First-principles data

Task: estimate the GGA-PBEsol result for the Al(Zn) defect in Cu₂ZnSiSSe₃ [Cm] (substitution level 1/4).
Answer: theoretical largest E_g near the Fermi energy 0.407 eV and theoretical HOMO-LUMO energy gap ΔE_HL 0.000 eV

Task: estimate the GGA-PBEsol result for CaAgBi (10-10) [P6₃mc] (thickness t = 8.3 Å).
Answer: E_surf 0.88 J/m²

Task: estimate the r²SCAN result for the Sn(In) defect in LiInPb₂O₆ [R3] (substitution level 1/4).
Answer: energy of substitution -0.62 eV

Task: estimate the HSE06 result for CrWN₂ [Cm].
Answer: electronic DOS in a window of about ±0.4 eV centered on the Fermi energy 0.214 states/eV per atom and max. atomic spin moment m_s 2.929 μ_B

Task: estimate the HSE06+D3 result for ordered In₀.₂₅Ga₀.₇₅Se₀.₈₇₅S₀.₁₂₅ [Cm].
Answer: theoretical VBM–CBM gap 1.76 eV

Task: estimate the r²SCAN-L result for the Sn(Cr) defect in C15 NbCr₂ (substitution level 1/16).
Answer: electronic DOS in a window of about ±0.4 eV centered on the Fermi energy 1.001 states/eV per atom

Task: estimate the GGA-PBEsol result for LaRhPdSbAs (100) [P4/nmm] (thickness t = 13.4 Å).
Answer: electronic DOS in a window of about ±0.2 eV centered on the Fermi energy 0.540 states/eV per atom

Q: What does GGA-PBEsol give for Pd₂AgZn₆ (10-10) [P-62m] (thickness t = 6.4 Å)?
A: The E_surf is 1.32 J/m².

Task: estimate the r²SCAN+SOC result for TiAg₄ (100) [I4/m] (thickness t = 16.1 Å).
Answer: work function φ 4.34 eV

Q: What does BLYP give for the (100) surface of TaIr5 [Cmmm] (5.8 Å film)?
A: The electronic DOS in a window of about ±0.2 eV centered on the Fermi energy is 1.180 states/eV per atom.

Q: What does AM05 give for KBr3 [R-3m]?
A: The theoretical largest E_g near the Fermi energy is 1.952 eV and the theoretical HOMO-LUMO energy gap ΔE_HL is 1.952 eV.

Q: What does r²SCAN+rVV10 give for the V(Ni)⁰ defect (site 1 of 2) in TaNi₆Ga [P-6m2] (vs. pure elements, 24 atoms/cell)?
A: The energy of formation is 1.71 eV.